Crystal & Case & Method & Remark & Isotropic ⁶⁹Ga hyperfine coupling a [MHz] & Axial ⁶⁹Ga hyperfine coupling b (A∥ = a + 2b) [MHz] \\
\hline
hexagonal GaN & Fe in an interstitial position, charge +2, spin 2, about Cs symmetry, nucleus: Ga with 4 N at 1.84 to 2.20 Å and 1 Fe at 2.31 Å, 2.31 Å from the atom with the most spin & DD-PBE0 on HSE06 geometries & the isotropic part lacks core polarization & -27.5 & 0.47 \\